Computed values

1. SnPdGe (space group P3m1): DFT (r2SCAN) formation energy from the elements -0.26 eV/atom
2. UBiO4 (space group R-3m): hybrid DFT (HSE06) computed smallest direct gap 2.91 eV, calculated density 10.52 g/cc
3. ScNaGe2S6 (space group C2/c): G0W0 with the Bethe-Salpeter equation (from r²SCAN) computed G0W0+BSE optical gap 2.76 eV, lowest direct exciton energy (G0W0+BSE) 2.76 eV, computed exciton binding energy included in the optical gap 0.26 eV
4. AlTcC2 (space group P6_3/mmc): DFT (r2SCAN) formation energy from the elements 0.06 eV/atom
5. RhMgLiH6 (space group F-43m): DFT (r2SCAN) computed energy band gap 3.15 eV
6. Au2ZrOSe4 (space group P21/m): r²SCAN+rVV10 computed energy band gap 0.39 eV
7. ZnBeRuLa (space group Pmma): r²SCAN+rVV10 shear modulus μ 33 GPa, E 88 GPa
8. ZrSe2S (space group P2_1/m): r²SCAN+rVV10 average volume per atom 23.0 Å3/atom